DFT results

formula	case	functional	remark	result
free-standing HfO2 slab (parent phase: polar orthorhombic Pca21, orientation: (101), cation layers: 8)	polar axis c, with 2 × (F⁻ added on the positive face and O replaced by F on the negative face) per 36 Å² cell	r2SCAN+rVV10	not checked against measurements; it may have no barrier to the lower form; only metastable	mid-film cation–anion polar displacement (in-plane magnitude) 0.346 Å
unsupported 8-cation-layer Hf0.5Zr0.5O2 (112) slab cleaved from the tetragonal P42/nmc phase	indexed on a 3.6 × 3.6 × 5.2 Å cell, Hf and Zr in alternate planes, with 1 NH3 taken up on each face per 37 Å² cell	r2SCAN+rVV10	not checked against measurements; it may have no barrier to the lower form; only metastable	mid-film cation–anion polar displacement (in-plane magnitude) 0.029 Å; magnitude of the out-of-plane cation–anion polar displacement at the film center 0.007 Å